Within RPBE, a sheet of Nb2SnMoS8 is found to have an electron work function of 5.80 eV. A sheet of VSeTe (+1.5% uniaxial strain in its plane, at right angles to a shortest lattice vector) was studied in DFT (PBEsol) (remark: doubtful), where its electron work function equals 5.29 eV. Within DFT-LDA, a sheet of GeBiSbSe4 (remark: doubtful) is found to have an electron work function of 5.19 eV. A sheet of VWS2Se2 (+2% uniaxial strain in its plane, at right angles to a shortest lattice vector) was studied in DFT (PBEsol) (remark: doubtful), where its electron work function equals 5.78 eV. Within DFT (PBE), a sheet of Zr4S5Te2Se (remark: doubtful) is found to have an electron work function of 5.08 eV. Within r2SCAN meta-GGA, a sheet of TaSe2 (-1.5% uniaxial strain along a shortest lattice vector) is found to have an electron work function of 5.49 eV. Within WC, a sheet of FeCl2 is found to have an electron work function of 5.38 eV. A sheet of Ta3S5Te (+1% biaxial strain in its plane) was studied in DFT (PBE) (remark: doubtful), where its electron work function equals 5.20 eV. A sheet of MoReSe4 (+1% biaxial strain in its plane) was studied in DFT (PBE), where its electron work function equals 4.29 eV. A sheet of WVSe2Te2 was studied in r2SCAN+rVV10 (remark: doubtful), where its electron work function equals 4.78 eV. Within DFT (PBE), a sheet of Nb3S4Se2 is found to have an electron work function of 5.81 eV. A sheet of FeS was studied in DFT (PBE), where its electron work function equals 4.87 eV.